Computed values

- Li2PbZn3Cl12 (P-31m): r2SCAN mass per unit volume 3.36 g cm⁻³, energy above the lowest-energy combination of other phases 33 meV atom⁻¹, cohesion energy 2.79 eV/atom
- Co$_2$PtCu (P$\bar{3}$m1, trigonal), (0001)-oriented surface: learned potential, on a structure that it relaxed and DFT didn't C adsorption energy from a machine-learned potential (geometry optimized with that potential, not DFT) 3.64 eV, E$_{ads}$ of CH$_3$ (MLIP energy and geometry, no DFT relaxation) 0.62 eV, adsorption energy difference (C minus CH$_3$) from a machine-learning interatomic potential at its own optimized geometry without DFT reoptimization 3.01 eV
- Li$_2$IrZn (F$\bar{4}$3m, cubic), (110)-oriented surface: r2SCAN WF 3.80 eV
- lanthanum tantalate (C2/c, monoclinic): r2SCAN net magnetization 0.00 μB/atom
- Y2BrF5 (P-3): GW (G0W0 from r2SCAN) calculated VBM–CBM gap 8.15 eV
- Ca3Bi2Cl12 (P312): r2SCAN+rVV10 net magnetization 0.00 μB/atom
- LiHf$_2$Os$_3$Si$_3$ (Amm2, orthorhombic): r2SCAN net magnetization 0.00 μB/atom
- Li2SnS3 (Imm2): the study of doping limits (r2SCAN+rVV10, against HSE06's band edges) Fermi-level limit for hole doping, measured upward from the top of the valence band 0.61 eV, depth of the n-type pinning level below the bottom of the conduction band -0.20 eV, minimum of the electron and hole doping limits -0.20 eV